Simulation summary

Q: What does r2SCAN + T-matrix and Boltzmann transport give for an aluminum atom occupying a gallium lattice site in β-Ga2O3 (space group C2/m, No. 12) (tetrahedrally coordinated Ga site, neutral charge state, defect density 1×10^20 cm^-3, orientational average) (remark: this method missed its lab check)?
A: The κL (300 K, boundary MFP 20 nm) is 5.84 W/m·K, the κL (300 K, boundary MFP 100 nm) is 9.62 W/m·K and the κL (300 K, boundary MFP 1000 nm) is 14.7 W/m·K.

Task: estimate the scalar-relativistic CCSD(T) result for the P + Cs system (two neutral atoms in free space) (lowest state identified, atoms colliding head-on, vs. initial relative kinetic energy) (remark: not checked against measurements).
Answer: minimum interatomic separation R_min in a collision at 1 eV 2.237 angstrom, minimum interatomic separation R_min in a collision at 3 eV 1.997 angstrom, minimum interatomic separation R_min in a collision at 10 eV 1.714 angstrom, minimum interatomic separation R_min in a collision at 30 eV 1.447 angstrom, minimum interatomic separation R_min in a collision at 100 eV 1.134 angstrom and minimum interatomic separation R_min in a collision at 300 eV 0.836 angstrom

Task: estimate the r2SCAN on r2SCAN+rVV10 geometries result for the reaction Al-O + H2O → Al-OH + H-O of one molecule with one Al-O bond in amorphous-phase Al2O3 (attack on Al bonded to 5 O, cleaving one typical 1.95 Å bond to O that links 3 Al, at 98° and 121° to that bond) (remark: barely checked against measurements; a learned potential made the glass; other bonds change too; probably about 0.2 eV too low, to judge by coupled cluster on molecules; the search is unsure in glasses with a metal; includes the molecule's move from another atom, where it may react more easily).
Answer: reaction barrier measured from the molecule's most stable state beside the bond 2.25 eV

Task: estimate the r2SCAN+rVV10 result for the tetragonal P42/nmc phase of ZrO2 with 6.25% of its cations replaced by La, one adjacent cation plane after another along the c axis of the polar phase, and 1.56% of its O atoms removed for charge neutrality (supercell of Zr30La2O63, σij = 0 for all components).
Answer: average Born effective charge of La 4.25 e, average Born effective charge of Zr 5.43 e and average Born effective charge of O -2.72 e

Task: estimate the PBEsol (partly with r2SCAN force constants) + T-matrix and Boltzmann transport result for a copper atom occupying a silicon lattice site in 4H-SiC (4H structure, hexagonal Si lattice site, charge-neutral, spin moment 3 μB per defect, 1×10²⁰ defects per cm³, orientation-averaged) (remark: the same calculation in r2SCAN missed its lab check; leaves out scattering by the defect's spin or reorientation; from a small supercell, whose images affect the defect strongly).
Answer: κ_lat at 300 K with the defects modeled as pure mass disorder 247 W/m·K and phonon thermal conductivity at 300 K with defect-induced force-constant changes but no mass difference 269 W/m·K

Task: estimate the transition-state theory on rev-vdW-DF2//r2SCAN+rVV10 result for the reaction Ru(EtCp)(NC4H4) → C11H12NRu* + H* (by C-H scission; Ru(EtCp)(NC4H4) = (ethylcyclopentadienyl)(pyrrolyl)ruthenium) on bare Mo(110) slab (1.12 nm² supercell, gas pressure 10 Pa) (remark: this method missed its lab check on sticking probabilities; the adsorbed molecule has a nearly broken bond; with estimated vibrations).
Answer: Arrhenius activation energy Ea with the adsorbed state as initial state, T = 250 °C 0.47 eV and log10 of the rate constant from the adsorbed state in s⁻¹ at 250 °C 7.9

Q: What does DFT-r2SCAN give for P42/nmc HfO2 with 75 cation% Zr layered plane by plane into adjacent cation planes normal to the polar phase's b-axis (supercell of Zr24Hf8O64, σij = 0 for all components) (remark: not checked against measurements)?
A: The average high-frequency dielectric constant ε∞ is 4.99.

Task: estimate the HSE06 on r2SCAN+rVV10 geometries result for polar orthorhombic (Pca21) Hf0.5Zr0.5O2 with Ca on 3.12% of the cation sites and compensating vacancies on 1.56% of the O sites ((111) film at 0% biaxial strain, one quasi-random Zr16Hf15CaO63 cell, uniform polarization reversal with oxygen crossing the cation planes, through Pbcm) (remark: not checked against measurements).
Answer: ferroelectric switching barrier 178.7 meV per formula unit

Task: estimate the rev-vdW-DF2 with HSE06 band edges result for a palladium atom occupying a hafnium lattice site in monoclinic HfO2 (space group P2_1/c, No. 14) (atoms exchanged with reservoirs of the pure elements) (remark: not checked against measurements).
Answer: formation energy (EF = Eg/2) 10.11 eV and most stable charge state with the Fermi level at midgap -2 e

Q: What does optB88-vdW//rev-vdW-DF2 give for adsorbed SiBrCl on the Si termination of C49-TiSi2(021) (indexed with a < c < b) (remark: the same calculation in rev-vdW-DF2 missed its lab check; some starts fell apart, so it may be short-lived)?
A: The formation energy relative to HCl(g), SiH4(g), HBr(g) and H2(g) is -2.37 eV.

Q: What does PBE0-D3(BJ)//ωB97X-D3(BJ) give for the gas-phase dissociative electron attachment e⁻ + HfF2Cl2 → HfF2Cl⁻ + Cl (remark: not checked against measurements)?
A: The thermochemical reaction threshold ΔE(0 K) is 4.05 eV.

Task: estimate the ωB97X-D3(BJ) result for the gas-phase reaction Ru(C6H6) + C6H5OH → RuH(OC6H5)(C6H6) (second reactant: a molecular model of a phenolic hydroxyl; surface modeled: an oxidised carbon mask, or a resist).
Answer: H–O interatomic distance for the bond undergoing reaction in the second reactant 0.96 angstrom and Mayer bond order in reactant 2 of the H–O bond involved in the reaction 0.96

Q: What does ωB97M-V//ωB97X-D3(BJ) give for the gas-phase ion-pair formation e⁻ + AlMe(OEt) → AlMe⁺ + OEt⁻ + e⁻ (remark: not checked against measurements)?
A: The thermochemical reaction threshold ΔE(0 K) is 9.35 eV.

Task: estimate the DD-PBE0 result for the O-site Cl dopant in low-density a-InGaZnO4 (4.75 g/cc) (nearest neighbors of the original O atom: Ga (1.88 Å), In (2.10 Å), In (2.22 Å), Zn (2.48 Å)) (remark: a learned potential made the glass; not checked against measurements; one site in one model; may include the glass's own relaxation; includes a lasting rearrangement of the glass).
Answer: (+/-) thermodynamic transition level below the conduction band edge 0.53 eV

Q: What does rev-vdW-DF2 on r2SCAN+rVV10 geometries give for a single Au adatom on suspended single-layer 1H-MoS2 containing one S vacancy in its upper face, at 4% biaxial tension (remark: not checked against measurements; from below, a trap on the path costs more to leave)?
A: The Ea for penetration of the sheet from above, from the landing site is 4.35 eV and the Ea for penetration of the sheet from below, from the landing site is 2.23 eV.

Task: estimate the detailed balance with unit sticking on rev-vdW-DF2 result for PF3 on Ni-terminated delta-Ni2Si(100) (axes b < a < c) (remark: this method missed its lab check on binding energies).
Answer: log10(kd/s⁻¹) for desorption at 200 °C 0.0, log10(kd/s⁻¹) for desorption at 300 °C 2.8 and log10(kd/s⁻¹) for desorption at 400 °C 4.7

Task: estimate the r2SCAN+rVV10 result for Gd-doped tetragonal (P42/nmc) Hf0.5Zr0.5O2 with Gd on 6.25% of cation sites and compensating vacancies on 1.56% of O sites (polar-phase (001) in-plane lattice, ε∥ = 0%, this phase in its lowest-energy epitaxial orientation, single quasirandom Hf15Zr15Gd2O63 supercell) (remark: the tetragonal cell is distorted, and is tetragonal only on average).
Answer: average Born effective charge of Gd 4.03 e, average Born effective charge of Hf 5.23 e, average Born effective charge of Zr 5.34 e and average Born effective charge of O -2.65 e

Q: What does HSE06 on r2SCAN geometries give for the I2 stacking fault on (0001) in GaN (space group P6_3mc, No. 186) (ε∥ = −2% (biaxial, in-plane, tension positive)) (remark: not checked against measurements)?
A: The fault energy per unit area is 61.1 mJ/m².

Task: estimate the r2SCAN-D4/SMD//B3LYP-D4 result for the aqueous cleavage of the Si-O bond of Si(OH)2-O in the ring Si(OH)2O(SiH2O)4 (a cluster model of SiO2) by HF with H3O⁺ (associative route in 1 M pre-associated etchant with 3 extra explicit solvent waters, an alternative to the lowest-lying route located) (remark: this method missed its lab check).
Answer: largest free energy barrier at 25 °C measured from the reactants or any preceding minimum 62.0 kJ/mol

Task: estimate the TASK result for C at an interstitial site near the interface between (11-20)-oriented 4H-SiC and its SiO2 overlayer (0.8 Å into the amorphous SiO2 from interface 1, bonded to 1 C + 1 O at charge +2, bonded to 1 C + 1 O + 1 Si at charge 0) (remark: one site in one model; the same calculation in HSE06 missed its lab check).
Answer: U_eff (q = +1) -1.44 eV

Q: What does r2SCAN+rVV10 give for (dimethylamino)dimethyl(3,3,3-trifluoropropyl)silane adsorbed on methyl-functionalized amorphous SiO2 (model of SiOCH) with 2.8 Si-CH3/nm² and 1.4 OH/nm² (lateral cell area: 1.45 nm²) (remark: one patch of a glass that a learned potential made; the slab may have a lower form)?
A: The μ_cell(after adsorption) − μ_cell(before adsorption), positive for the positive end outward is 0.49 e Å, the ΔZPE for adsorption is 0.04 eV and the entropy change upon adsorption within the harmonic approximation, T = 250 °C, p = 1 bar is -208 J/(mol K).

Task: estimate the rev-vdW-DF2 result for the reaction CH2CH* → C2H2* + H* on Al-terminated θ-CuAl2(001) (remark: this method missed its lab check).
Answer: barrier height from the adsorbed reactant to the transition state 1.22 eV

Q: What does r2SCAN-D4//ωB97X-D3(BJ) give for the gas-phase dissociative electron attachment e⁻ + CF3CF2CH3 → CF3CF2CH2⁻ (much stretched) + H (parent molecule: 1,1,1,2,2-pentafluoropropane) (remark: not checked against measurements)?
A: The thermochemical reaction threshold ΔE(0 K) is 2.59 eV.

Task: estimate the DFT-r2SCAN result for a complex of a boron atom occupying a silicon lattice site and the oxygen interstitial in β-Si3N4 (space group P6_3/m, No. 176) (charge state -1) (remark: such values missed their lab check).
Answer: initial-state ΔBE(N 1s) vs. defect-free crystal (single atom at r = 2.7 Å from defect center) -0.68 eV, initial-state N 1s ΔBE referenced to the defect-free host (1 atom, distance to defect center 2.8 Å, algebraic minimum over 2 nonequivalent sites at that distance) -0.81 eV, initial-state ΔEB(N 1s) w.r.t. perfect crystal (one atom at r = 2.8 Å from defect center, higher-valued of 2 site types at this r) -0.55 eV, initial-state ΔBE(Si 2p) vs. defect-free crystal (single atom at r = 3.0 Å from defect center) -0.64 eV, initial-state ΔBE(Si 2p) vs. defect-free crystal (single atom at r = 3.3 Å from defect center) -0.61 eV and initial-state ΔBE(N 1s) vs. defect-free crystal (single atom at r = 3.5 Å from defect center) -0.73 eV